Calculated properties

crystal & space group & theory & result \\
\hline
YSc₂Cu₄Ge₂Si₂ & Immm & r²SCAN & absolute value of the nuclear quadrupole coupling constant of germanium 28.0 MHz; highest pure quadrupole resonance frequency of germanium 4.35 MHz; EFG tensor eigenvalue V_zz for Si 2.70 ×10²¹ V/m²; asymmetry parameter η of the Si EFG tensor 0.72 \\
CsZnInI₄ & P2₁/m & r²SCAN+rVV10 & absolute value of the nuclear quadrupole coupling constant of zinc 1.76 MHz; highest pure quadrupole resonance frequency of zinc 0.516 MHz; EFG tensor eigenvalue V_zz for In 3.45 ×10²¹ V/m²; asymmetry parameter η of the In EFG tensor 0.60; absolute value of the nuclear quadrupole coupling constant of indium 64.3 MHz; highest pure quadrupole resonance frequency of indium 10.4 MHz \\
Mn₃Ru₃ZnP₄ & P6̄m2 & r²SCAN & absolute value of the nuclear quadrupole coupling constant of ruthenium 82.0 MHz; highest pure quadrupole resonance frequency of ruthenium 21.8 MHz; EFG tensor eigenvalue V_zz for Zn 1.77 ×10²¹ V/m²; asymmetry parameter η of the Zn EFG tensor 0.00; absolute value of the nuclear quadrupole coupling constant of zinc 5.22 MHz; highest pure quadrupole resonance frequency of zinc 1.57 MHz \\
NbNiB2 & Pnma & r²SCAN & absolute value of the nuclear quadrupole coupling constant of nickel 9.53 MHz; highest pure quadrupole resonance frequency of nickel 5.47 MHz \\
rubidium calcium tribromide (RbCaBr₃) & Pnma & r²SCAN+rVV10 & absolute value of the nuclear quadrupole coupling constant of calcium 0.265 MHz; highest pure quadrupole resonance frequency of calcium 0.055 MHz \\
RbLiZrSe3 & P21/m & r²SCAN+rVV10 & absolute value of the nuclear quadrupole coupling constant of lithium 0.023 MHz; highest pure quadrupole resonance frequency of lithium 0.012 MHz; EFG tensor eigenvalue V_zz for Zr -3.54 ×10²¹ V/m²; asymmetry parameter η of the Zr EFG tensor 0.28; absolute value of the nuclear quadrupole coupling constant of zirconium 15.1 MHz; highest pure quadrupole resonance frequency of zirconium 4.45 MHz \\
K₂Pt(NO₂)₄Cl₂ & P2₁/c & r²SCAN & absolute value of the nuclear quadrupole coupling constant of chlorine 54.9 MHz; highest pure quadrupole resonance frequency of chlorine 27.5 MHz \\
Cs₂Cu₂MgBr₆ & C2/m & r²SCAN+rVV10 & absolute value of the nuclear quadrupole coupling constant of copper 57.8 MHz; highest pure quadrupole resonance frequency of copper 28.9 MHz; EFG tensor eigenvalue V_zz for Mg 0.054 ×10²¹ V/m²; asymmetry parameter η of the Mg EFG tensor 0.55; absolute value of the nuclear quadrupole coupling constant of magnesium 0.257 MHz; highest pure quadrupole resonance frequency of magnesium 0.073 MHz \\